We ran r²SCAN on ZnTiN2 (P-4m2) (temperature: 300) and found that its maximum directional lattice thermal conductivity at 300 K from the Boltzmann transport equation with r2SCAN is 44.32 W/m-K, its smallest eigenvalue of the κL tensor at 300 K (r2SCAN-BTE) is 29.38 W/m-K, its ratio of largest to smallest principal lattice thermal conductivity at 300 K from the phonon Boltzmann equation at the r²SCAN level is 1.51, its isotopically pure average lattice thermal conductivity at 300 K (r2SCAN, BTE) is 41.69 W/m-K, its average frequency-normalised phonon linewidth at 300 K (Boltzmann transport, r2SCAN) is 1.0 % and its phonon mean free path at 50% cumulative lattice thermal conductivity at 300 K (BTE, r2SCAN) is 151.9 nm.
When LiRaCl3 (I4/mcm) is calculated with r²SCAN, the E_hull (compound itself excluded from the hull) is 14 meV/atom.
When KSn2As2 (C2/m) is calculated with r²SCAN, the E_form is -0.36 eV per atom.
When MnZn2P2 (P-3m1) is calculated with r2SCAN+rVV10, the E_form is -0.30 eV per atom.